DFT results

Compound  Space group  Method  Energy of formation [eV per atom]
Ag2InBSe4  I-4, #82  r2SCANh  -0.4